DFT results

Task: estimate the r2SCAN+rVV10 result for the reaction Ru(tmm)(CO)3 → Ru(tmm)(CO)2* + CO* (Ru(tmm)(CO)3 = tricarbonyl(trimethylenemethane)ruthenium) at a full inhibitor layer of (tert-butyl)(dimethylamino)dimethylsilane (bound by SiMe2(tBu)(NMe2) → SiC8H20N* + ½ H2; 1.9 per nm²) on bare Ru(0001) (1.57 nm² cell) (remark: the inhibitors move aside, over an unknown barrier).
Answer: Bader partial charge on the reacting C atom in the transition-state structure 0.70 e